Simulation summary

RPBE run on 2MC-Sb5O7I (remark: it relaxed far from the starting structure) finished: enthalpy of formation = -1.10 eV/atom
RPBE run on Tl2Cd2(SO4)3 (space group P213) finished: enthalpy of formation = -1.20 eV/atom
HSE06 run on K2NiF4-type Ba2ZrS4 finished: enthalpy of formation = -2.12 eV/atom
PBEsol run on orthorhombic Ba3Er2P4S16 (space group Pbcn) finished: enthalpy of formation = -1.21 eV/atom
optB88-vdW run on orthorhombic barium sulfate (space group Pnma) finished: enthalpy of formation = -2.41 eV/atom; vs observed: formation enthalpy -1465 kJ/mol, or -2.531 eV/atom (barite, 298 K)
r²SCAN-L run on orthorhombic Ba3GeS5 (space group Pnma) finished: enthalpy of formation = -1.81 eV/atom
rev-vdW-DF2 run on Nb4AlC3 (space group P63/mmc) finished: enthalpy of formation = -0.64 eV/atom
r2SCAN run on wurtzite-stannite copper cadmium germanium sulfide (space group Pmn2_1) finished: enthalpy of formation = -0.52 eV/atom
PBE+D3 run on orthorhombic cesium samarium cadmium selenide CsSmCdSe3 (space group Cmcm) finished: enthalpy of formation = -1.37 eV/atom
r²SCAN+D4 run on orthorhombic cesium dysprosium cadmium selenide CsDyCdSe3 (space group Cmcm) finished: enthalpy of formation = -1.60 eV/atom
PBE0 run on vacancy-ordered double perovskite Rb2SnBr6 (space group Fm-3m) finished: enthalpy of formation = -1.33 eV/atom
PBE run on body-centered cubic silver orthophosphate finished: enthalpy of formation = -1.04 eV/atom; vs observed: formation enthalpy -990 kJ/mol (cubic, 298 K)
r²SCAN+rVV10 run on hexagonal strontium indium arsenide SrIn2As2 (space group P6_3/mmc) finished: enthalpy of formation = -0.80 eV/atom
revPBE run on orthorhombic Ce-Pt compound CePt (space group Cmcm) finished: enthalpy of formation = -1.09 eV/atom; vs observed: formation enthalpy -207.6 kJ/mol (298 K, high temperature calorimetry)
SCAN run on chalcocyanite (copper(II) sulfate) finished: enthalpy of formation = -1.27 eV/atom; vs observed: formation enthalpy -769.9 kJ/mol (orthorhombic, 298 K)
r²SCANh run on tetragonal Pb4Ga4GeS12 (space group P-42_1c) finished: enthalpy of formation = -0.75 eV/atom
r²SCAN+D4 run on forsterite (Mg2SiO4) (space group Pnma) finished: enthalpy of formation = -3.13 eV/atom; vs observed: formation enthalpy -2174.4 kJ/mol (forsterite, 298 K, assessed for consistency with phase equilibria)
vdW-DF2 run on Ba2InSbSe5 (space group Cmc21) finished: enthalpy of formation = -1.25 eV/atom
PBEsol run on CrAs (space group Pnma) finished: enthalpy of formation = -0.21 eV/atom
HSE06+D3 run on EuIr2Si2 (space group I4/mmm) finished: enthalpy of formation = -1.11 eV/atom
BEEF-vdW run on c-boron arsenide finished: enthalpy of formation = 0.00 eV/atom
BEEF-vdW run on ferroelectric strontium bismuth niobate finished: enthalpy of formation = -2.32 eV/atom
r²SCAN+rVV10, corrected for spin-orbit coupling run on CsCl-type TiOs finished: enthalpy of formation = -0.79 eV/atom
r²SCAN, corrected for spin-orbit coupling run on wurtzite magnesium telluride (space group P6_3mc) finished: enthalpy of formation = -1.05 eV/atom; vs observed: formation enthalpy -208 kJ/mol (wurtzite (B4), 298 K)